Calculated properties

Task: estimate the DFT-r2SCAN result for the P–P complex (PIn–PIn) in cubic indium phosphide (space group F-43m) (charge +2, Cs symmetry, local vibrational mode: the 8th highest of 12 found about its light atoms, in a phonon gap) (remark: its lab check passed, but had no case like this; the defect has a further local mode, which wasn't calculated; further local modes may be missing; may depend on the cell's size and k-points).
Answer: harmonic frequency ω 227 cm^-1